Computed values

compound; symmetry; system; functional; result
Au3Ag2In3; C2/m; -; r2SCAN; "lattice constant a 9.312 Å; lattice constant b 3.712 Å; lattice constant c 9.396 Å"
Ca2Zn3InGa4; C222; Zr substituting for Ca, 1 in 6; r2SCAN; substitution energy 1.11 eV
(010) orthorhombic Ni₂CoTe₂ surface; Ibam, No. 72; 15.5 Å film; MACE-MPA-0 (machine-learned potential); surface energy 0.16 J/m2
α-V₂Cu₃O₈; -; P dopant on a vanadium site, 1 in 4; r2SCAN+rVV10; "net spin moment of the cell 6 μB; largest spin moment on one atom 0.710 μB"